Compound, Space group, Functional, Remark, Result
MnFe3Co3Pt, P4mm, TM, not the ground state, electronic density of states near the Fermi level (within about 0.2 eV) 0.865 states/eV per atom; spin polarization P close to the Fermi level -40.18 %; largest local spin magnetic moment μ_spin 3.125 μB
Sn4GeTe5, I4, DFT-PBEsol, doubtful: the gap is so narrow that the bands may be inverted, directionally averaged hole effective mass (harmonic mean) 0.152 m_0